Simulation summary

| Crystal | Space group | System | Functional | Remark | Work function [eV] |
|---|---|---|---|---|---|
| Mg₂RhAl₃ | P6₃/mmc, #194 | (101̄0) slab, 9.1 Å thick | PBEsol | - | 3.9 |
| CsCuF₃ | P4/mbm, #127 | (100) slab, 9.7 Å thick | EV93 | doubtful | 5.1 |
| Ti₆MoCo₅ | Cmmm, #65 | (010) slab, 6.3 Å thick | r²SCAN+rVV10 | - | 4.4 |
| MgYSc | P4/nmm | (100) surface, 8.4 Å film | optB88-vdW | - | 2.6 |
| InNiSb | F-43m | (110) surface, 10.9 Å film | r2SCAN | - | 4.5 |
| MnAu₂Ag | I4̄m2, #119 | (100) slab, 6.0 Å thick | TASK | - | 4.1 |
| HfTaSe | P4/nmm, #129 | 2D sheet, 3 layers thick | r²SCAN+rVV10 | - | 4.0 |
| La4Sn2O | I4/mmm | (100) surface, 9.6 Å film | PBEsol | - | 2.7 |
| Nb₂CSb | R3̄m, #166 | (112̄0) slab, 11.4 Å thick | r²SCAN+SOC | - | 4.0 |
| Fe₄CoAl | P4/mmm, #123 | (110) slab, 7.9 Å thick | r2SCAN | - | 4.8 |
| Ca₃Ga₄Si₂ | C2/m, #12 | (110) slab, 7.8 Å thick | PBEsol | - | 4.0 |
| Ru₂Co₂CuAl₅ | P4/mmm, #123 | (110) slab, 8.4 Å thick | r²SCAN+rVV10 | - | 4.9 |
| Fe₂PtPdNi₂ | P4/mmm, #123 | (101) slab, 10.2 Å thick | HSE06 | - | 4.4 |
| LaCoBN | P4/nmm, #129 | (100) slab, 16.6 Å thick | HSE06 | - | 2.8 |
| Ti₂Au | I4/mmm, #139 | (001) slab, 11.1 Å thick | vdW-DF-cx | - | 4.2 |
| ZrAuGa | - | (112̄0)-oriented film, thickness ~9 Å, Zn replacing the outermost Au atoms | PBEsol | - | 4.6 |